{"compound": "FE-phase HfO2 (Pca21) with [La] = 6.25% of cation sites, compensating [V_O] = 1.56% of O sites and the dopants filling consecutive cation c-planes one by one", "system": "fully relaxed Hf30La2O63 supercell", "method": "DFT (LDA)", "remark": "not checked against measurements", "ε∞ (mean)": 5.16}
{"compound": "Hf0.5Zr0.5O2 in the tetragonal P42/nmc structure with Al replacing 6.25% of the cations and H replacing 3.12% of the anions", "system": "zero stress, one Hf15Zr15Al2O62H2 special quasirandom structure (SQS)", "method": "DFT-PBEsol", "remark": "not checked against measurements; the tetragonal cell is distorted, and is tetragonal only on average; the cell is held, and may deform if free", "ε∞ (mean)": 5.22}